DFT results

film of cubic CaO(100) on hexagonal SrIn2P2(0001) / r²SCAN+rVV10 / work of interfacial separation: 0.639 J/m² / minimum interfacial distance: 2.26 Å / interface dipole: -2.65 eV
film of hexagonal ZnO(10-10) on wurtz-stannite Cu2HgSiS4(110) / r²SCAN+rVV10 / work of interfacial separation: 0.706 J/m² / minimum interfacial distance: 1.99 Å / interface dipole: 0.0592 eV
Fm-3m Au(110) on Fm-3m HfO2(110) / r²SCAN+rVV10 (remark: this method failed a lab check: work of separation) / work of interfacial separation: 1.04 J/m²
R-3c AlF3(11-20) on R-3c TeO3(11-20), fit 2 / r²SCAN+rVV10 / work of interfacial separation: 2.23 J/m² / minimum interfacial distance: 1.82 Å / interface dipole: 1.07 eV
film of fluorite CaF2(110) on tetragonal CuGaSe2(110) / r²SCAN+rVV10 / work of interfacial separation: 0.678 J/m² / minimum interfacial distance: 1.90 Å / interface dipole: -2.01 eV
Fm-3m LiCl(100) on P63mc CdSe(10-10), fit 2 / r²SCAN+rVV10 / work of interfacial separation: 0.304 J/m² / minimum interfacial distance: 2.64 Å / interface dipole: -0.666 eV
film of cubic NaCl(100) on kesterite Cu2ZnSnS4(100) / r²SCAN+rVV10 / work of interfacial separation: 0.212 J/m² / minimum interfacial distance: 2.87 Å / interface dipole: -0.0862 eV
film of L12 VRh3(100) on tetragonal ZrO2(001) / r²SCAN+rVV10 (remark: this method failed a lab check: work of separation) / work of interfacial separation: 2.79 J/m²
Fm-3m HfN(100) on Pm-3m AuZn(100) / r²SCAN+rVV10 / work of interfacial separation: 2.43 J/m² / minimum interfacial distance: 2.85 Å / work function difference (film minus the substrate): -2.74 eV
film of cubic LiCl(100) on trigonal BaMg2Bi2(0001) / r²SCAN+rVV10 / work of interfacial separation: 0.303 J/m² / minimum interfacial distance: 2.65 Å / interface dipole: -0.548 eV
film of antifluorite Ir2P(100) on rock-salt MgO(100), lattice match 2 / r²SCAN+rVV10 (remark: this method failed a lab check: work of separation) / work of interfacial separation: 1.22 J/m²
Fm-3m KF(100) on Fm-3m MgSe(100) / r²SCAN+rVV10 / work of interfacial separation: 0.479 J/m² / minimum interfacial distance: 2.45 Å / interface dipole: -3.61 eV
Pd(111)/baddeleyite-structured HfO2(−111) / r²SCAN+rVV10 (remark: this method failed a lab check: a work of adhesion's change between two substrates) / work of separation (WoS): 1.30 J/m² / metal–substrate work of adhesion Wa (not exceeding 2σ_metal): 1.30 J/m² / Young–Dupré contact angle: 108 deg
film of fcc Pt(110) on cubic YMg(110), lattice match 4 / r²SCAN+rVV10 / work of interfacial separation: 5.27 J/m² / minimum interfacial distance: 2.60 Å / work function difference (film minus the substrate): 1.80 eV
film of bcc Mo(100) on hexagonal TaB2(10-12), lattice match 2 / r²SCAN+rVV10 / work of interfacial separation: 5.77 J/m² / minimum interfacial distance: 2.34 Å / work function difference (film minus the substrate): -0.242 eV
film of tetragonal ZnF2(100) on tetragonal SnO2(100), lattice match 2 / r²SCAN+rVV10 / work of interfacial separation: 2.39 J/m² / minimum interfacial distance: 1.93 Å / interface dipole: -0.0426 eV
Mo(110) on C-ended W2C(110) (ζ-Fe2N structure) / r²SCAN+rVV10 / work of separation (WoS): 4.48 J/m² / metal–substrate work of adhesion Wa (not exceeding 2σ_metal): 4.48 J/m² / Young–Dupré contact angle: 70.8 deg / vertical distance across the interface: 1.60 Å
Fm-3m CaSe(100) on P3121 Se(10-10) / r²SCAN+rVV10 / work of interfacial separation: 0.391 J/m² / minimum interfacial distance: 3.07 Å / interface dipole: -0.237 eV
P63/mmc Mg(0001) on Fm-3m NdS(100) / r²SCAN+rVV10 / work of interfacial separation: 0.801 J/m² / minimum interfacial distance: 2.92 Å / work function difference (film minus the substrate): 1.47 eV
P42/mnm ZnF2(101) on P212121 BaSiO3(001) / r²SCAN+rVV10 / work of interfacial separation: 1.06 J/m² / minimum interfacial distance: 1.99 Å / interface dipole: 2.68 eV
Pnma YScO3(100) on F-43m SiC(110) / r²SCAN+rVV10 / work of interfacial separation: 2.90 J/m² / minimum interfacial distance: 1.69 Å / interface dipole: -2.35 eV
Fd-3m LaPt2(111) on Fm-3m CaF2(111), fit 3 / r²SCAN+rVV10 (remark: this method failed a lab check: work of separation) / work of interfacial separation: 0.605 J/m²
film of orthorhombic Ag2BaSnS4(001) on cubic Rb2PbCl6(100) / r²SCAN+rVV10 / work of interfacial separation: 0.353 J/m² / minimum interfacial distance: 3.07 Å / interface dipole: 0.138 eV
film of rock-salt KI(100) on cubic KCl(100) / r²SCAN+rVV10 / work of interfacial separation: 0.164 J/m² / minimum interfacial distance: 3.23 Å / interface dipole: 0.169 eV